m-HfO2, In_Hf-V_O pair, on the O site with 3 Hf neighbours at a mean 2.08 Å, net spin 1 μB at charge 0 and 0 μB at charge -1; DFT-HSE06 (remark: one charge is never the lowest (negative U); one vibration describes it poorly; the host also self-traps holes; such values missed their lab check); emission width at 0 K (hole capture at charge -1): 0.46 eV